Calculated properties

With r2SCAN, we obtain for IrCu3 [Pnma] a mass per unit volume of 12.89 g cm⁻³, a formation energy with respect to competing phases of 29 meV atom⁻¹, a crystal binding energy relative to isolated atoms of 4.66 eV/atom and an electronic DOS g(E$_{F}$) of 0.41 per eV per atom.
With r2SCAN, we obtain for double perovskite Ca$_{2}$AlNbO$_{6}$ a mass per unit volume of 4.44 g cm⁻³, a formation energy with respect to competing phases of -26 meV atom⁻¹ and a crystal binding energy relative to isolated atoms of 6.41 eV/atom.
Calculations on Hf$_{4}$C$_{3}$N [R-3m, rhombohedral] with r2SCAN yield a TDDFT absorption depth at 30.4 nm of 6.8 nm, a TDDFT absorption depth at 58.4 nm of 7.8 nm, a R(30.4 nm) from TDDFT of 3.29 % and a R(58.4 nm) from TDDFT of 25.7 %.
With r²SCAN+U, we obtain for Sr$_{2}$Cu(PO$_{4}$)$_{2}$ [C2/m, monoclinic] a formation energy of -2.78 eV/atom.
Calculations on Sc$_{3}$Al$_{5}$O$_{12}$ [R-3, rhombohedral] with HSE06 yield a calculated electronic band gap of 6.37 eV.
With r2SCAN, we obtain for Lu11Ge10 [I4/mmm] a calculated electronic band gap of 0.00 eV.
With r²SCAN+rVV10, we obtain for MgP2 [C2/m] a modulus of elasticity in shear of 14 GPa and an elastic modulus (E) of 37 GPa.
With r2SCAN, we obtain for Ru$_{2}$CrGe [Fm-3m, cubic] a bulk elastic modulus of 252 GPa.
With Boltzmann equation in r²SCAN, with Ac's mass set to 138.9, we obtain for CsAcNb$_{2}$O$_{7}$ [P4/mmm, tetragonal] (temperature: 300, mass of: Ac, mass: 138.9) a coherence fraction κ$_{C}$/(κ$_{P}$ + κ$_{C}$) at room temperature from r2SCAN BTE calculations with one element's mass modified of 14.10 %, a relative weight of four-phonon processes in the scattering of heat-conducting phonons at room temperature after changing the mass of one atomic species (r2SCAN Boltzmann transport) of 13.9 %, a κ-weighted median phonon MFP at room temperature with mass substitution on one element (Boltzmann transport, r2SCAN meta-GGA) of 3.1 nm, a lattice thermal conductivity along the a axis at room temperature from the Boltzmann transport equation in r2SCAN with the atomic mass of one element changed of 3.92 W/m-K, a κ$_{l}$,b (300 K, BTE, r2SCAN, mass substitution on one element) of 3.92 W/m-K and a κ$_{L}$ along c at room temperature (r2SCAN BTE, mass of one atomic species changed) of 0.93 W/m-K.
Calculations on ordered Ga$_{0.5}$Al$_{0.5}$N [P3m1, trigonal] with r2SCAN yield a lattice thermal conductivity along the most conductive direction at room temperature (BTE, r2SCAN) of 213.18 W/m-K.
Calculations on a Ni$_{7}$Cu$_{5}$(011) slab [Pmm2, orthorhombic] with r2SCAN yield a surface energy σ of 2.02 J m⁻².
With optB86b-vdW, we obtain for Sn2S [Cmcm] a magnetic moment of 0.00 μ_B/atom.
With r2SCAN, we obtain for Zr$_{6}$ZnSb$_{2}$ [P-62m, hexagonal] a volume per atom of 22.0 Å³ per atom.
With r2SCAN, we obtain for Ti$_{3}$NbO$_{8}$ [P2/m, monoclinic] a bulk elastic modulus of 222 GPa.
With r²SCAN+U, we obtain for Sc$_{2}$MoO$_{6}$ [P4$_{2}$/mnm, tetragonal] a κ$_{L}$ along a at room temperature (BTE, r2SCAN+U) of 7.35 W/m-K, a κ$_{lat}$,b (300 K, BTE, r²SCAN+U) of 7.35 W/m-K, a phonon thermal conductivity in the c direction at room temperature from the BTE with r2SCAN+U force constants of 7.50 W/m-K, a lattice thermal conductivity along the most conductive direction at room temperature (BTE, r2SCAN+U) of 7.50 W/m-K, a r2SCAN+U BTE phonon MFP at 50% thermal conductivity accumulation at room temperature of 15.2 nm and an orientation-averaged κ$_{ph}$ at room temperature with all elements monoisotopic (Boltzmann transport, r2SCAN with a Hubbard U correction) of 7.46 W/m-K.
With Boltzmann equation in r²SCAN, we obtain for Hf$_{3}$SnO$_{8}$ [P2, monoclinic] a coherence fraction κ$_{C}$/(κ$_{P}$ + κ$_{C}$) at room temperature from r2SCAN BTE calculations of 3.00 %, a ratio of maximum to minimum directional lattice thermal conductivity at room temperature from the Boltzmann transport equation with the r2SCAN functional of 1.55, a lowest directional κ$_{L}$ at room temperature (r2SCAN, phonon BTE) of 8.48 W/m-K, an average phonon broadening relative to mode frequency at room temperature from the BTE with the r2SCAN functional of 1.30 %, a directionally averaged lattice thermal conductivity κ$_{L}$ at room temperature from the r2SCAN phonon BTE of 11.41 W/m-K and a r²SCAN κ$_{l}$,avg at room temperature and grain size d = 20 nm of 4.21 W/m-K.
With r2SCAN, we obtain for an anti-rutile Ti$_{2}$N(310) slab a work function of 4.07 eV.
Calculations on ordered CdTe$_{0.25}$Se$_{0.25}$S$_{0.5}$ [I-42m, tetragonal] with HSE06 yield a κ$_{L}$ along a at room temperature (HSE06, BTE) of 6.66 W/m-K, a lattice thermal conductivity along the b axis at room temperature from the Boltzmann transport equation with HSE06 of 6.66 W/m-K, a component of the lattice thermal conductivity tensor along c at room temperature (DFT-HSE06, BTE) of 6.00 W/m-K, a HSE06 BTE mean free path Λ$_{50}$ at 50% thermal conductivity accumulation at room temperature of 234.2 nm, an average isotopically pure lattice thermal conductivity at room temperature (BTE, HSE06) of 6.54 W/m-K and a HSE06-BTE ratio of four-phonon to total scattering for heat-conducting modes at room temperature of 23.8 %.
With HSE06, we obtain for Mn$_{5}$O$_{8}$ [C2/m, monoclinic] (temperature: 780) (remark: without scattering by spins) a maximum directional lattice thermal conductivity κ$_{lat}$ at T = 780 K (BTE with HSE06 force constants) of 5.97 W/m-K, an average isotopically pure lattice thermal conductivity at 780 K (BTE, HSE06) of 5.02 W/m-K, a κ$_{L}$ along a at 780 K (HSE06, BTE) of 3.92 W/m-K, a lattice thermal conductivity along the b axis at 780 K from the Boltzmann transport equation with HSE06 of 5.63 W/m-K and a component of the lattice thermal conductivity tensor along c at 780 K (DFT-HSE06, BTE) of 5.93 W/m-K.
With r²SCAN+rVV10, we obtain for ordered Ti$_{2}$In$_{0.5}$Al$_{0.5}$N [P-3m1, trigonal] a volume per atom of 13.6 Å³ per atom.
With r2SCAN, we obtain for a Fe$_{14}$CoAl(021) slab [Cmmm, orthorhombic] a surface energy σ of 2.54 J m⁻².
Calculations on Y$_{4}$ThN$_{5}$ [I4/m, tetragonal] with r2SCAN yield a r2SCAN logarithmically averaged phonon energy ħω_log of 36.5 meV and a λ⟨ω²⟩ (r2SCAN) of 470 meV².
With r2SCAN, we obtain for W$_{3}$B$_{2}$ [Cmmm, orthorhombic] a mass per unit volume of 16.59 g cm⁻³, a formation energy with respect to competing phases of 23 meV atom⁻¹, a crystal binding energy relative to isolated atoms of 7.55 eV/atom and an electronic DOS g(E$_{F}$) of 0.38 per eV per atom.
Calculations on Mn$_{3}$NiN antiperovskite with r2SCAN yield a modulus of elasticity in shear of 85 GPa and an elastic modulus (E) of 212 GPa.